Calculated properties

Formula; Symmetry; System; Method; Remark; Result
DyCoGa5; P4/mmm; neutral Ga vacancy (12-fold site), 28-atom cell; DFT-PBEsol; -; "DOS near EF (about ±0.4 eV) 0.999 states/eV per atom; spin polarization near the Fermi level -60.26 %; total spin moment per cell 18.91 Bohr magnetons; maximum spin magnetic moment on a single atom 4.748 Bohr magnetons"
Y2BiO2; I4/mmm; Mg substituting for Y, 1 in 10; DFT-HSE06; -; DOS near EF (about ±0.4 eV) 0.117 states/eV per atom
SrCaPt2Al6; Amm2; -; OFR2; -; "DOS near EF (about ±0.4 eV) 0.441 states/eV per atom; mixing energy relative to SrPtAl3 and CaPtAl3 in the I4mm structure 2.653 meV per atom"
L12 Ni3In; -; Ge atom occupying an In lattice site (GeIn), doped with 12.5% germanium; WC; -; "DOS near EF (about ±0.4 eV) 1.288 states/eV per atom; spin polarization near the Fermi level -7.35 %; total spin moment per cell 1.546 Bohr magnetons; maximum spin magnetic moment on a single atom 0.072 Bohr magnetons"
Ti4Ga2CN; P-3m1; V substituting for Ti (next to 3 C), 1 in 16; rMS-RPBEl; -; DOS near EF (about ±0.4 eV) 0.392 states/eV per atom
titanium diselenide; C2/m; -; optPBE-vdW; -; DOS near EF (about ±0.4 eV) 0.353 states/eV per atom
Heusler FeCo2Ga; -; Zn atom occupying a Co lattice site (ZnCo), doped with 12.5% zinc; DFT-r2SCAN; -; "DOS near EF (about ±0.4 eV) 0.328 states/eV per atom; spin polarization near the Fermi level -9.21 %; total spin moment per cell 20.85 Bohr magnetons; maximum spin magnetic moment on a single atom 2.940 Bohr magnetons"
tetragonal chromium monoboride; -; -; DFT-r2SCAN; -; DOS near EF (about ±0.4 eV) 0.587 states/eV per atom
BaNi2P4; I4/mmm; -; DFT-r2SCAN; doubtful: the k-mesh, or the interpolation on it, may be too coarse; DOS near EF (about ±0.4 eV) 0.351 states/eV per atom
Zr7C3N4; C2/m; -; DFT-PBEsol; -; DOS near EF (about ±0.4 eV) 0.260 states/eV per atom
HfZrZn4; F-43m; Ga atom occupying a Zn lattice site (GaZn), on 1 of 16 sublattice sites; DFT-r2SCAN; -; DOS near EF (about ±0.4 eV) 0.891 states/eV per atom
Pd2AuSi4; R-3m; -; DFT-PBEsol; -; DOS near EF (about ±0.4 eV) 0.305 states/eV per atom
Ti2AlC MAX phase; -; -; vdW-DF-cx; -; DOS near EF (about ±0.4 eV) 0.400 states/eV per atom
Co6NiPd; Pmm2; -; DFT-HSE06; doubtful: the cells may be in different spin or electronic states, so their differences needn't come from the stated change; "DOS near EF (about ±0.4 eV) 0.319 states/eV per atom; spin polarization near the Fermi level -31.21 %; maximum spin magnetic moment on a single atom 2.067 Bohr magnetons"
SrCa2Pt9; C2/m; -; r²SCAN+SOC; -; DOS near EF (about ±0.4 eV) 0.557 states/eV per atom
Sr2MoAlO6; Fm-3m; neutral O interstitial (O_i), supercell of 40 atoms; DFT-HSE06; -; "DOS near EF (about ±0.4 eV) 0.007 states/eV per atom; total spin moment per cell 2 Bohr magnetons; maximum spin magnetic moment on a single atom 0.578 Bohr magnetons"